First-principles data

| formula | functional | remark | mean number of nearest neighbours around O |
|---|---|---|---|
| amorphous indium gallium tin oxide with In:Ga:Sn = 1:1:1 | r2SCAN | a learned potential made the glass; not checked against measurements | 3.17 |
| amorphous indium tin zinc oxide with In:Sn:Zn = 4:1:1 | r2SCAN | a learned potential made the glass; not checked against measurements | 3.63 |